a-InGaZnO4, O atom (neighbours Ga at 1.85 Å (which has 4 O), Zn at 1.99 Å (4 O), Zn at 2.00 Å (4 O), In at 2.44 Å (5 O); 1.94 Å from the defect) at an O vacancy (charge +2; the missing O was bonded to 1 In and 2 Zn; nearest metals Zn at 2.0 Å, In at 2.2 Å, Zn at 2.4 Å, Ga at 2.7 Å and Ga at 2.7 Å) | r²SCAN with a full core hole (remark: such values missed their lab check; a learned potential made the glass) | O K-edge onset energy relative to that of the same atom in the defect-free cell: -0.15 eV | O K-edge XAS centroid shift vs. the same atom in the defect-free structure: 0.04 eV